RPBE predicts that grain boundary diffusion of Ti along the Σ3(111)[1-10] symmetric tilt boundary of fcc Cu (remark: the same calculation in r2SCAN missed its lab check) has a segregation energy from the energetically most favorable site in bulk copper (negative if exothermic) of 0.01 eV.